First-principles data

Q: What does DFT-LDA give for Cr substituting for Sn (site 1 of 2) in SnS2 [R-3m] (1 in 12) (remark: doubtful: the run may have ended in a false, metastable or unconverged electronic or spin state)?
A: The net μ<sub>spin</sub> per cell is 0.000 Bohr magnetons and the maximum atom-resolved spin moment is 0.000 Bohr magnetons.

Task: estimate the HSE06 hybrid DFT result for a Ta<sub>5</sub>W<sub>4</sub>(110) slab [I4/mmm] (20.5-Å-thick slab).
Answer: calculated band gap 0.00 eV

Q: What does GGA-PBEsol give for an AgAl<sub>3</sub>(110) slab [P4/nmm] (6.1-Å-thick slab)?
A: The average DOS within approximately ±0.2 eV of the Fermi level is 0.459 states/eV per atom.

Q: What does DFT-LDA give for RbKAuP [Ama2]?
A: The calculated largest energy gap near the Fermi level is 0.824 eV and the calculated gap between the highest occupied and lowest unoccupied levels is 0.824 eV.

Q: What does HSE06 hybrid DFT give for an ordered Sc<sub>0.2</sub>In<sub>0.6</sub>Ga<sub>0.2</sub>N(11-20) slab [R3m] (3.4-Å-thick slab)?
A: The conduction band minimum below the vacuum level is 3.14 eV.

Q: What does r2SCAN meta-GGA give for V<sub>2</sub>MnMo [P4/mmm] (remark: doubtful)?
A: The E<sub>mix</sub> (ref. VMo and VMn, both Pm-3m) is 67.74 meV/atom.

Q: What does r²SCAN+D3(BJ)-ATM+SOC give for the neutral Sn self-interstitial (Sn<sub>i</sub>) in Ag<sub>6</sub>InSn [P-6m2] (24-atom supercell, referenced to the pure elements) (remark: doubtful)?
A: The formation energy E<sub>f</sub> is 3.08 eV.

Task: estimate the PBEsol+D3(BJ) result for Ba<sub>3</sub>Cu<sub>6</sub>Si<sub>2</sub>Ge [C2/m].
Answer: calculated band gap 0.00 eV

Q: What does HSE06 hybrid DFT give for a KMg<sub>2</sub>Cd<sub>2</sub>As<sub>3</sub>(11-20) slab [R-3m] (6.6-Å-thick slab)?
A: The E<sub>vac</sub> − E<sub>VBM</sub> is 4.84 eV.

Task: estimate the HSE06+D3(BJ) result for Lu at the Hf position (Lu<sub>Hf</sub>) (site 1 of 2) in ordered Hf<sub>0.5</sub>Ti<sub>0.5</sub>S<sub>1.25</sub>Se<sub>0.75</sub> [P3m1] (1-in-8 replacement) (remark: doubtful: it includes the strain energy of another functional's geometry).
Answer: substitutional energy 0.57 eV

Q: What does GGA-PBEsol give for Hf4Zr2GaSb2 [Amm2]?
A: The average DOS within approximately ±0.4 eV of the Fermi level is 0.406 states/eV per atom, the G<sub>Hill</sub> is 66.31 GPa, the Hill Young's modulus E<sub>H</sub> is 169.7 GPa, the highest phonon frequency at q = 0 for the cell used in the calculation is 270.5 cm⁻¹, the E<sub>mix</sub> (ref. Hf<sub>6</sub>GaSb<sub>2</sub> and Zr<sub>6</sub>GaSb<sub>2</sub>, both P-62m) is -27.09 meV/atom and the Poisson's ratio from the Hill-averaged bulk and shear moduli is 0.279.

Task: estimate the r²SCAN+rVV10 result for a neutral H interstitial in ZrNbAlC [P-6m2] (32-atom cell).
Answer: average DOS within approximately ±0.4 eV of the Fermi level 0.325 states/eV per atom

Q: What does GGA-PBEsol give for Pt at the Ag position (Pt<sub>Ag</sub>) (next to 3 La and 6 Mg) in MgLaAg [P31m] (1-in-9 replacement)?
A: The substitutional energy is -1.59 eV.

Q: What does SevenNet-0 (machine-learned potential) give for TlSbTeO<sub>6</sub> [P312]?
A: The G<sub>Hill</sub> is 23.05 GPa, the Hill Young's modulus E<sub>H</sub> is 59.80 GPa, the C<sub>11</sub> is 141.9 GPa, the C<sub>12</sub> is 70.05 GPa, the C<sub>13</sub> is 19.39 GPa and the C<sub>33</sub> is 42.72 GPa.

Q: What does GGA-PBEsol give for ordered InP<sub>0.125</sub>As<sub>0.375</sub>Sb<sub>0.5</sub> [Pmm2]?
A: The ΔH<sub>f</sub> is -0.11 eV/atom.

Task: estimate the PBEsol+SOC result for neutral Pt on the Ag site (Pt<sub>Ag</sub>) in Pt<sub>2</sub>AgS<sub>3</sub> [P-3m1] (cell size N<sub>atoms</sub> = 36) (remark: doubtful: the moment doesn't fit the electron count, so bands are partly filled on this k-mesh).
Answer: net μ<sub>spin</sub> per cell 0.563 Bohr magnetons, maximum atom-resolved spin moment 0.129 Bohr magnetons and maximum absolute m<sub>orb</sub> over all atomic sites 0.087 Bohr magnetons

Task: estimate the HSEsol result for the (001) surface of Rh5NiIn6 [P2/m] (20.5 Å film) (remark: doubtful: it includes the strain energy of another functional's geometry).
Answer: surface energy per unit area 1.40 J m⁻²

Task: estimate the HSE06 hybrid DFT result for a (10-10)-cut slab of Sc<sub>3</sub>Pt<sub>2</sub> (approximately 12 Å thick, with Ag on the outermost Pt sites).
Answer: average DOS within approximately ±0.2 eV of the Fermi level 0.423 states/eV per atom

Q: What does PET-MAD-S 1.6 (machine-learned potential) give for Cu2HgSiSeSTe2 [Cm]?
A: The polycrystalline transverse sound velocity is 1.688 km/s and the elastic-constant Debye temperature T<sub>D</sub> is 194.3 K.

Task: estimate the HSE06 hybrid DFT result for a (11-20)-cut slab of BaMoF<sub>6</sub> (slab thickness of about 11 Å, indexed in the ordered cell, F atoms nearest the surface replaced with H).
Answer: E<sub>vac</sub> − E<sub>VBM</sub> 6.45 eV

Task: estimate the GGA-PBEsol result for Ga2AlInAs3Sb [Cm].
Answer: E<sub>mix</sub> (ref. Ga<sub>2</sub>Al<sub>2</sub>As<sub>3</sub>Sb and Ga<sub>2</sub>In<sub>2</sub>As<sub>3</sub>Sb, both Cmm2) 4.048 meV/atom

Task: estimate the HSE06 hybrid DFT result for a MnCr<sub>2</sub>TaO<sub>8</sub>(100) slab [Cmmm] (9.5-Å-thick slab) (remark: not the ground state).
Answer: E<sub>vac</sub> − E<sub>VBM</sub> 6.67 eV

Q: What does r2SCAN meta-GGA give for an ordered In<sub>0.8</sub>Ga<sub>0.2</sub>N(100) slab [Imm2] (3.4-Å-thick slab)?
A: The conduction band minimum below the vacuum level is 4.02 eV.

Task: estimate the r²SCAN+SOC result for a hexagonal niobium disilicide(11-20) slab (6.4-Å-thick slab).
Answer: vacuum work function 4.21 eV
Experiment gives NbSi2 (P6222) a work function of 4.19 eV (298 K).

Task: estimate the r2SCAN meta-GGA result for Ca at the K position (Ca<sub>K</sub>) (site 3 of 3) in ordered K<sub>1.5</sub>Na<sub>0.5</sub>ZnSn [Pm] (1-in-12 replacement).
Answer: a-axis lattice constant 6.563 Å, b-axis length 5.965 Å, unit-cell edge length c 6.836 Å, average bond length at the dopant site (14 nearest neighbors) 3.764 Å and relative variation of the volume per atom -2.341 %

Q: What does r2SCAN meta-GGA give for the (11-20) surface of C40 VSi2 [P6222] (9.8 Å film)?
A: The average DOS within approximately ±0.2 eV of the Fermi level is 0.588 states/eV per atom.

Task: estimate the N12 result for MgPbS<sub>2</sub> [R-3m].
Answer: m<sub>h</sub>* (harmonic average over directions) 0.367 m0

Q: What does PBE0 give for Sc at the Ge position (Sc<sub>Ge</sub>) in zirconium germanate [I4<sub>1</sub>/a] (1-in-8 replacement)?
A: The net μ<sub>spin</sub> per cell is 1 Bohr magnetons.

Task: estimate the r²SCAN+SOC result for I at the Te position (I<sub>Te</sub>) (next to 2 Bi, 3 K and 1 Sc) in K<sub>2</sub>ScBiTe<sub>4</sub> [P2/m] (1-in-16 replacement) (remark: doubtful: it includes the strain energy of another functional's geometry).
Answer: substitutional energy -0.07 eV

Q: What does optB88-vdW give for YPtPdIn [P6<sub>3</sub>mc]?
A: The average DOS within approximately ±0.4 eV of the Fermi level is 0.530 states/eV per atom.

Q: What does N12 give for FeTlK2O4 [I-4] (remark: not the ground state)?
A: The cell volume per atom is 17.5 Å³/atom.

Task: estimate the r2SCAN meta-GGA result for the (100) surface of CoPdNi2 [I-4m2] (8.9 Å film).
Answer: vacuum work function 4.75 eV